DFT results

With r2SCAN+rVV10, we obtain for SrScSb (P4/nmm, #129) a mean atomic volume of 30 Å^3/atom.

Calculations on ScMg2Al20 (Amm2, #38) (spin-unpolarized) with r2SCAN meta-GGA yield a mean atomic volume of 17 Å^3/atom.

Calculations on TiBH (Cmcm) with r2SCAN meta-GGA yield a mean atomic volume of 8 Å^3/atom.

Calculations on TlHfSe2 (P-3m1, #164) with r2SCAN+rVV10 yield a mean atomic volume of 25 Å^3/atom.

With optB86b-vdW, we obtain for WTeSe (C2/m, #12) a mean atomic volume of 23 Å^3/atom.

Calculations on KBa2PdH5 (I4/mcm, #140) with r2SCAN meta-GGA yield a mean atomic volume of 19 Å^3/atom.

With r2SCAN meta-GGA, we obtain for Mg5Cu3Sb5 (Imm2, #44) a mean atomic volume of 22 Å^3/atom.

Calculations on Na6SrSnO6 (R3, #146) with r2SCAN+rVV10 yield a mean atomic volume of 14 Å^3/atom.